DFT results

Within r2SCAN+rVV10//rev-vdW-DF2, MoCl<sub>4</sub>(ads) on CH<sub>3</sub>-precovered Mo(321) with a CH<sub>3</sub> areal density of 7.2 × 10^14 cm⁻² (lateral cell area: 1.11 nm²) (remark: the same calculation in rev-vdW-DF2 missed its lab check on clean surfaces; the layer rearranges into a higher form than its reference, and a lower one may exist; an adsorbed state may be short-lived; the search may have missed a lower arrangement of the layer) is found to have an adsorbate binding energy (negative = attractive) of -3.06 eV. Within rev-vdW-DF2, Rh(CH<sub>2</sub>CHCH<sub>2</sub>)<sub>3</sub>(ads) on CO-precovered Rh(111) with a CO areal density of 7.6 × 10^14 cm⁻² (lateral cell area: 1.57 nm²) (remark: this method missed its lab check on clean surfaces; an adsorbed state may be short-lived) is found to have an adsorbate binding energy (negative = attractive) of -1.99 eV. Ir(acac)3 adsorbed on Ir(211) precovered with 5.5 CO per nm² (1.82 nm² cell, acac: acetylacetonate) was studied in RPBE//rev-vdW-DF2 (remark: the same calculation in rev-vdW-DF2 missed its lab check on clean surfaces), where its adsorbate binding energy (negative = attractive) equals 2.07 eV and its coverage-induced change in adsorption energy from the clean surface (positive if weaker) equals 2.41 eV. Within optB88-vdW//rev-vdW-DF2, the adsorbed acetylacetonato complex AlH<sub>2</sub>(acac) on Co(0001) (acac: acetylacetonate) (remark: the same calculation in rev-vdW-DF2 missed its lab check; some starts fell apart, so it may be short-lived) is found to have an adsorbate binding energy (negative = attractive) of -1.83 eV and an E<sub>f</sub> (vs. Al(s), CH<sub>4</sub>(g), H<sub>2</sub>O(g), H<sub>2</sub>(g)) of 2.06 eV. Within r2SCAN+rVV10//rev-vdW-DF2, Ru(Me-amd)2(CO)2 adsorbed on Ru(0001) precovered with 5.0 H per nm² (1.59 nm² cell, Me-amd: N,N'-dimethylacetamidinate) (remark: the same calculation in rev-vdW-DF2 missed its lab check on clean surfaces; the search may have missed a lower arrangement of the layer) is found to have an adsorbate binding energy (negative = attractive) of -5.32 eV and a coverage-induced change in adsorption energy from the clean surface (positive if weaker) of 0.20 eV. Within RPBE-D3//r2SCAN+rVV10, GaEt3 adsorbed on amorphous Al2O3 with 7.2 F per nm² (associative (non-dissociative) adsorption at 0.90 nm⁻²) (remark: not checked against measurements; one small patch, and a learned potential made the glass; the surface is metastable, as it has a lower form; a bond of the surface opens) is found to have an electronic adsorption energy ΔE<sub>ads</sub>, exothermic negative of -0.96 eV. Within rev-vdW-DF2//r2SCAN+rVV10, BCl3 adsorbed on bare tetragonal SrTiO3(001), SrO-ended (coverage 0.83 per nm², intact) (remark: not checked against measurements; the real surface's reconstruction is left out) is found to have an electronic adsorption energy ΔE<sub>ads</sub>, exothermic negative of -3.86 eV. Within HSE06-D3//r2SCAN+rVV10, AsH<sub>3</sub> on hydroxylated bixbyite In<sub>2</sub>O<sub>3</sub>(111) with 3.4 bridging OH per nm² (associative (non-dissociative) adsorption at 0.56 nm⁻²) (remark: not checked against measurements) is found to have an electronic adsorption energy ΔE<sub>ads</sub>, exothermic negative of -0.66 eV. Within optB88-vdW//rev-vdW-DF2, SiCl<sub>4</sub> on I-covered, Si-terminated TiSi<sub>2</sub>(111) (C54 phase, I coverage 5.9 nm⁻²) (lateral cell area: 1.36 nm²) (remark: the same calculation in rev-vdW-DF2 missed its lab check on clean surfaces; the layer has a lower arrangement that the search missed) is found to have an adsorbate binding energy (negative = attractive) of -0.55 eV and a coverage-induced change in adsorption energy from the clean surface (positive if weaker) of -0.06 eV. Within RPBE//rev-vdW-DF2, H<sub>2</sub> adsorbed on Al-terminated Al<sub>3</sub>Ta(110) precovered with 8.6 Cl per nm² (lateral cell area: 1.4 nm²) (remark: the same calculation in rev-vdW-DF2 missed its lab check on clean surfaces; the surface itself rearranges; the layer has a lower arrangement that the search missed; may include a further rebuilding of the surface) is found to have an adsorbate binding energy (negative = attractive) of 0.01 eV and a coverage-induced change in adsorption energy from the clean surface (positive if weaker) of 0.00 eV. Within r2SCAN+rVV10//rev-vdW-DF2, SiCl3N(C(CH3)(NCH3))(CH3) adsorbed on Co/Si-terminated CoSi2(110) (remark: the same calculation in rev-vdW-DF2 missed its lab check; a lower, chelated state may have been missed) is found to have an adsorbate binding energy (negative = attractive) of -0.90 eV and a ΔE<sub>f</sub> (references: CH<sub>4</sub>(g), NH<sub>3</sub>(g), SiH<sub>4</sub>(g), HCl(g), H<sub>2</sub>(g)) of 1.03 eV. CuI* on Al-terminated θ-CuAl<sub>2</sub>(001) precovered by CH<sub>3</sub>CH(CH<sub>2</sub>)CH<sub>3</sub>* at 3.4 nm⁻² (lateral cell area: 1.46 nm²) was studied in RPBE//rev-vdW-DF2 (remark: the same calculation in rev-vdW-DF2 missed its lab check on clean surfaces; the surface itself rearranges), where its adsorbate binding energy (negative = attractive) equals -2.11 eV and its coverage-induced change in adsorption energy from the clean surface (positive if weaker) equals 0.44 eV. Si<sub>2</sub>Cl<sub>6</sub> adsorbed on a PtSi(011) slab (axes b < a < c), Si-terminated and precovered with 5.1 F per nm² (lateral cell area: 1.58 nm²) was studied in optB88-vdW//rev-vdW-DF2 (remark: the same calculation in rev-vdW-DF2 missed its lab check on clean surfaces), where its adsorbate binding energy (negative = attractive) equals -0.60 eV and its coverage-induced change in adsorption energy from the clean surface (positive if weaker) equals 0.07 eV. Within r2SCAN+rVV10, aniline adsorbed on bare IrO2(110) (coverage 0.83 per nm², intact) (remark: this method missed its lab check; the thin slab distorts) is found to have an electronic adsorption energy ΔE<sub>ads</sub>, exothermic negative of -3.60 eV. atomic I adsorbed on Co/Si-terminated CoSi(100) precovered with 1.3 iPr-amd per nm² (1.56 nm² cell, iPr-amd: N,N'-diisopropylacetamidinate) was studied in r2SCAN+rVV10//rev-vdW-DF2 (remark: the same calculation in rev-vdW-DF2 missed its lab check on clean surfaces; the slab's lower magnetic state isn't used), where its adsorbate binding energy (negative = attractive) equals -2.88 eV. Within optB88-vdW//rev-vdW-DF2, Si2H6 adsorbed on Ni/Si-terminated NiSi(111) precovered with 0.6 iPr-dad per nm² (1.54 nm² cell, iPr-dad: 1,4-diisopropyl-1,4-diazabutadiene) (remark: the same calculation in rev-vdW-DF2 missed its lab check on clean surfaces; an adsorbed state may be short-lived) is found to have an adsorbate binding energy (negative = attractive) of -0.38 eV.